## MgPt3O6 (space group Cmmm)
Boltzmann equation in r2SCAN+U results
wave-like tunneling fraction of the lattice thermal conductivity at 300 K from the Boltzmann transport equation with r2SCAN+U: 0.62 %
κL,max/κL,min at 300 K from the r²SCAN+U phonon BTE: 1.70
minimum over directions of the lattice thermal conductivity κl at 300 K from Boltzmann transport using r2SCAN with a Hubbard U correction: 22.71 W/m·K
mean relative phonon linewidth at 300 K (BTE, r2SCAN+U): 1.00 %
r2SCAN+U direction-averaged lattice thermal conductivity κL at 300 K: 30.7 W/m·K